Simulation summary

Within hybrid DFT (HSE06), a regular Si-Si bond with added H near the interface of SiO2 on Si(001) (0.2 Å into the amorphous SiO2 from interface 2) (remark: one site in one model; the passivant doesn't stay bonded at the defect; the defect moves or rebonds away from this site; this method missed its lab check) is found to have a Fermi contact coupling of 29Si at the atom carrying the most spin, charge state 0 of -228.3 MHz.